Simulation summary

[r2SCAN, without spin-orbit coupling, over all directions] ZnAl2O4 spinel (Fd-3m): average electron effective mass = 0.38 mₑ
[r2SCAN meta-GGA] monoclinic MnZnBi (#11) (remark: the magnetic order is undecided): net spin moment = 0.00 Bohr magnetons per atom
[HSE06 hybrid DFT] monoclinic Ba5CaMo4O18 (#5): average volume per atom = 14.7 Å³ per atom
[r2SCAN+rVV10] Sc5Sb3S (P63/mcm): largest atomic magnetic moment = 0.18 Bohr magnetons, saturation magnetic polarisation Js = 0.00 T, magnitude of the spin polarisation P at the Fermi energy = 0.00 %, lowest energy among non-FM spin configurations, referenced to FM = -4 meV per magnetic atom
[r2SCAN meta-GGA] wurtz-stannite Ag2CdSiS4: calculated density = 4.53 g/cm3, energy above the convex hull of competing phases = -13 meV/atom, cohesive energy = 3.48 eV/atom
[r2SCANh] monoclinic YMnW2O8 (#13): largest atomic magnetic moment = 4.15 Bohr magnetons, saturation magnetic polarisation Js = 0.33 T, lowest energy among non-FM spin configurations, referenced to FM = 6 meV per magnetic atom
[HSE06 with spin-orbit coupling where it matters, at 300 K] rhombohedral ordered Cd0.8Zn0.2S (#160): hole density-of-states effective mass (HSE06) = 1.21 mₑ
[HSEsol] triclinic K8Ag8YBi7Cl40 (#2): computed bandgap energy = 3.68 eV